Simulation summary

* Hf2Co3Si4 [Cmce]: r2SCAN mean interband ε2 from 800 to 2500 nm 32
* Pt$_{12}$Mg$_{3}$Sc [P4/mmm]: r2SCAN mean interband ε2 from 800 to 2500 nm 33
* GaPt$_{5}$Sc$_{2}$ [Pbam]: r2SCAN mean interband ε2 from 800 to 2500 nm 24
* Y8CP3Te4 [R-3m]: r²SCAN+rVV10 mean interband ε2 from 800 to 2500 nm 2.9
* Al$_{4}$Ga$_{2}$Ba$_{3}$ [C2/m]: r2SCAN mean interband ε2 from 800 to 2500 nm 21
* NiCa$_{6}$Sr$_{2}$ [Fm$\bar{3}$m]: r2SCAN mean interband ε2 from 800 to 2500 nm 26
* Ru$_{2}$FrO$_{8}$ [R$\bar{3}$m]: r2SCAN mean interband ε2 from 800 to 2500 nm 0.00
* Al$_{2}$InSc$_{2}$ [P4/mbm]: r2SCAN mean interband ε2 from 800 to 2500 nm 39
* rhombohedral AuSn3Te4 [R3m, No. 160]: r²SCAN+rVV10 mean interband ε2 from 800 to 2500 nm 21
* PtFeHf$_{2}$ [P4/mmm]: r2SCAN mean interband ε2 from 800 to 2500 nm 25
* MgIr8 [I4/mmm]: r2SCAN mean interband ε2 from 800 to 2500 nm 107
* Bi$_{4}$Ag$_{2}$Sr$_{3}$ [C2/m]: r²SCAN+rVV10 mean interband ε2 from 800 to 2500 nm 27